Calculated properties

When an O atom (bonded to 3 In and 1 Zn; 3.91 Å from the defect) at interstitial H (charge -1; as H on metal; nearest metals Ga at 1.6 Å, Zn at 1.8 Å, Zn at 2.9 Å, Zn at 3.2 Å and Zn at 3.3 Å) in a-InGaZnO4 is calculated with HSE06 on r2SCAN geometries (remark: such values missed their lab check; a learned potential made the glass; the structure isn't a minimum in HSE06; usually not the lowest form at this charge), the ¹⁷O quadrupole coupling C_Q (eQV_zz/h) is 3.50 MHz.